Simulation summary

Calculations on an O atom (bonded to 1 Ga and 2 Zn; 3.01 Å from the defect) at an O vacancy (charge 0; the missing O was bonded to 1 Ga and 2 Zn; nearest metals Zn at 1.6 Å, Zn at 1.6 Å, Ga at 1.6 Å, Zn at 3.2 Å and Zn at 3.4 Å) in Ga-Zn-O in the amorphous phase (Ga:Zn at. ratio 1:5) with r2SCAN (remark: such values missed their lab check; a learned potential made the glass; the sign means little, as η is near 1) yield a ¹⁷O QCC (C_Q) of 4.53 MHz and an electric field gradient asymmetry parameter of 0.92.
With HSE06 on r2SCAN geometries, we obtain for an O atom (bonded to 3 Ga; 3.56 Å from the defect) at an O vacancy holding one H (charge +1; as H on metal; the missing O was bonded to 3 Ga; nearest metals Ga at 1.8 Å, Ga at 2.1 Å, Ga at 2.9 Å, Ga at 3.1 Å and Ga at 3.7 Å) in Ga-Zn-O in the amorphous phase (Ga:Zn at. ratio 5:1) (remark: such values missed their lab check; a learned potential made the glass; includes a lasting rearrangement of the glass) a ¹⁷O QCC (C_Q) of 6.15 MHz.